According to r2SCAN molecular dynamics, the recoil ejection of H2O from the surface of rearranged form of amorphous Al2O3 with OH (kick along the outward normal to the group H2O as a whole, which has 1 O-Al bond to the surface and whose O lies 1.98 Å below the highest atom, 1.11 nm² cell at 0 K, one trajectory after a recoil of 1.923 eV) (remark: may be off, as the trajectory didn't conserve energy well; a learned potential made the glass) has a change in H2O height from 0 to 13.3 fs of 0.55 Å, a change in H2O height from 0 to 31.3 fs of 1.02 Å, a change in H2O height from 0 to 56.8 fs of 1.51 Å, a change in H2O height from 0 to 86.8 fs of 2.01 Å, a change in H2O height from 0 to 122.8 fs of 2.51 Å and a change in H2O height from 0 to 161.8 fs of 3.00 Å.